r²SCAN with HSE06 band edges gives Ti at the Al position in normal spinel MgAl2O4 (under the most favourable growth conditions for the dopant, Δμ_Ti = -0.98 eV and Δμ_Al = -1.44 eV relative to the elemental phases) (remark: not checked against measurements) a formation energy with Fermi level at valence band top (charge +1) of -3.76 eV, a formation energy with Fermi level at valence band top (charge 0) of 0.58 eV, a formation energy with Fermi level at valence band top (charge -1) of 6.83 eV, a formation energy with Fermi level at valence band top (charge -2) of 14.71 eV and a formation energy with Fermi level in mid gap of -0.16 eV.

optB88-vdW//rev-vdW-DF2 predicts that the dissociation of adsorbed CH3OH to adsorbed CH2OH and H on Ir(211) with 1.6 preadsorbed acetylacetonate ligands per nm² (1.82 nm² cell, acac: acetylacetonate) (remark: the same calculation in rev-vdW-DF2 missed its lab check on clean surfaces' barriers; the layer has a lower arrangement that the search missed; the layer rearranges into a higher form than its reference, and a lower one may exist; the search may have missed a lower arrangement of the layer; the clean surface's cell may differ in width) has an energy of the transition state less that on the clean surface, both relative to the gas of -0.03 eV.